Computed values

low-cristobalite SiO₂ (101) facet terminated by single silanols at 4.9/nm², surface O atom (bonded to H, and to C of the adsorbate; accepting an H bond from O, donating an H bond to O; 1.0 Å above the adsorbate-free surface's top heavy atom) beside reacted HCHO (turned into CH3O2 (with OH from the slab, on Si)), at a coverage of 0.61/nm² | HSE06 ΔSCF on r2SCAN+rVV10 geometries (remark: its lab check passed, but had no case like this; other products may be lower) | O 1s binding energy (referenced to the vacuum level of the adsorbate-free surface, calibrated to one measured line): 538.73 eV | binding energy offset of the oxygen 1s photoemission peak from the substrate's own peak: 0.78 eV
non-crystalline Al₂O₃ carrying 7.2 OH per nm² of surface, surface O atom (bonded to H and 2 Al; donating an H bond to O; 2.5 Å below the adsorbate-free surface's top heavy atom) beside intact adsorbed GeCl4, at a coverage of 0.90/nm² | r2SCAN ΔSCF on r2SCAN+rVV10 geometries (remark: its lab check passed, but had no case like this; one small patch, and a learned potential made the glass; the surface is metastable, as it has a lower form; a bond of the surface opens) | O 1s binding energy (referenced to the vacuum level of the adsorbate-free surface, calibrated to one measured line): 537.64 eV | binding energy offset of the oxygen 1s photoemission peak from the substrate's own peak: 1.61 eV | initial-state O 1s chemical shift referenced to the substrate signal: 1.21 eV | O 1s core-level shift from the substrate line (final-state part only): 0.40 eV
non-crystalline InGaZnO₄ carrying 6.9 OH per nm² of surface, surface O atom (bonded to Ga and In, and to In of the adsorbate; 0.5 Å below the adsorbate-free surface's top heavy atom) beside the adsorbed product of the step O-In(acac)2* + H2O → O-In(OH)(acac)* + Hacac (earlier: In(acac)3 binds at O-H and loses acac as Hacac), at a coverage of 0.86/nm² | HSE06 ΔSCF on r2SCAN+rVV10 geometries (remark: its lab check passed, but had no case like this; one small patch, and a learned potential made the glass; the surface is metastable, as it has a lower form; the product may have lower forms) | O 1s binding energy (referenced to the vacuum level of the adsorbate-free surface, calibrated to one measured line): 534.82 eV | binding energy offset of the oxygen 1s photoemission peak from the substrate's own peak: 0.29 eV
bare, unpassivated (1̄11) surface of the monoclinic polymorph of HfO₂, surface O atom (bonded to 2 Hf, and to Si of the adsorbate; 0.1 Å above the adsorbate-free surface's top heavy atom) beside reacted SiF4 (split into F3Si (on Hf and O) and F (on Hf)), at a coverage of 0.76/nm² | r2SCAN ΔSCF on r2SCAN+rVV10 geometries (remark: its lab check passed, but had no case like this; other products may be lower) | O 1s binding energy (referenced to the vacuum level of the adsorbate-free surface, calibrated to one measured line): 537.34 eV | binding energy offset of the oxygen 1s photoemission peak from the substrate's own peak: 1.85 eV | initial-state O 1s chemical shift referenced to the substrate signal: 0.85 eV | O 1s core-level shift from the substrate line (final-state part only): 1.00 eV